Calculated properties

1. amorphous In-Ga-Zn oxide (In:Ga:Zn = 1:4:1), O atom (neighbours Ga at 1.90 Å (which has 4 O), Ga at 1.93 Å (5 O), Ga at 2.01 Å (5 O), Zn at 2.05 Å (4 O); 2.34 Å from the defect) at an O vacancy (charge 0; the missing O was bonded to 1 In, 1 Ga and 2 Zn; nearest metals Zn at 1.7 Å, In at 1.7 Å, Zn at 1.8 Å, Ga at 2.4 Å and Ga at 3.6 Å): LAK with a full core hole on r²SCAN geometries (remark: such values missed their lab check; a learned potential made the glass) defect-induced shift of the same atom's O K-edge onset -0.29 eV, O K-edge absorption centroid shift relative to the same atom without the defect -0.22 eV